At the DFT (r2SCAN) level, ScNb2B6 (P6/mmm) shows a formation energy of -0.90 eV atom⁻¹.
According to DFT (r2SCAN), Hf<sub>2</sub>Ti<sub>2</sub>O (P4/mmm, #123) (uniaxially strained by -1% along [110]) has a length of lattice vector a of 4.237 Å, a lattice parameter c of 4.457 Å, a crystallographic density D<sub>x</sub> of 9.731 g/cc, a nearest-neighbor distance averaged over all atoms of 2.313 Å, a shortest Ti–neighbor distance in the first coordination shell of 2.118 Å and a largest Ti–ligand distance in the first coordination shell of 2.118 Å.
At the rev-vdW-DF2 level, trigonal Se (P3121) (at 6 GPa) shows a frequency of the lowest Γ-point optical mode (negative values denote imaginary frequencies) of 137.7 cm⁻¹.
At the DFT (r2SCAN) level, GaAl<sub>6</sub>P<sub>7</sub> (I-4m2, #119) shows a frequency of the lowest Γ-point optical mode (negative values denote imaginary frequencies) of 75.46 cm⁻¹, a κ<sub>l</sub>,avg (300 K) of 51.20 W/(m K), a phonon thermal conductivity κ<sub>ph</sub> in the plane normal to c at room temperature of 62.55 W/(m K) and a direction-averaged lattice contribution to the thermal conductivity at room temperature with every element isotopically pure of 51.77 W/(m K).